First-principles data

Rb2BeO2 (I4/mmm, No. 139), on the lattice of K2BeO2 by GW (G0W0@HSE06) -> calculated band gap 5.64 eV
WCo2Ni (I4/mmm, No. 139) by DFT (r2SCAN) -> calculated band gap 0.00 eV
NaCuHgHfSSe3 (P1, No. 1) by DFT-PBEsol -> calculated band gap 0.43 eV
Nb10FeRe (I4/mmm, No. 139) by DFT-PBEsol -> isotropic aggregate VS 2.387 km s⁻¹, θD^el 313.8 K
BaScTe2F (P4/mmm) by hybrid DFT (HSE06) -> calculated band gap 0.90 eV
CsCaAt3 (P63/mmc, No. 194) by PET-MAD-S 1.6 (machine-learned potential) -> compression modulus 9 GPa
ScHfPtPd (F-43m, No. 216) by optB88-vdW -> near-Fermi-level density of states (DOS, window half-width ≈ 0.2 eV) 0.821 states/eV per atom, mean magnitude of the group velocity on the Fermi surface 4.681 10⁵ m/s
InAl5GaP4Sb3 (Cm, No. 8) by vdW-DF-C09 -> me* 0.30 m0
In4N3P (Pm, No. 6) by r2SCAN+SOC -> V/N 17.8 Å3/atom
Sr2HfSnO6 (C2/m, No. 12) by DFT-PBEsol -> ΔHf -2.88 eV atom⁻¹
Mg2NaAlTe4 (I-42m, No. 121) by DD-PBE0 -> calculated lowest direct bandgap 3.366 eV
Bi4Se2S (R-3m), at 4.5 GPa by rVV10 (remark: without LO-TO splitting) -> ω_max(Γ) 215 cm⁻¹
B2PAs (P-4m2, No. 115), at 16 GPa by DFT (r2SCAN) (remark: without LO-TO splitting) -> ω_max(Γ) 840 cm⁻¹
Zr2RuVN4 (P3m1, No. 156) by MACE-MPA-0 (machine-learned potential) -> ΔHf -0.86 eV atom⁻¹
NaCuAl2Se4 (I-4) by LC-ωPBE -> C33 67.71 GPa, C44 25.78 GPa, Hill-averaged Poisson ratio 0.354, longitudinal sound velocity vl (polycrystalline) 4.506 km s⁻¹, isotropic aggregate VS 2.143 km s⁻¹, θD^el 250.9 K
Ga2Al5As5P2 (R3m, No. 160) by DFT (r2SCAN) -> V/N 22.1 Å3/atom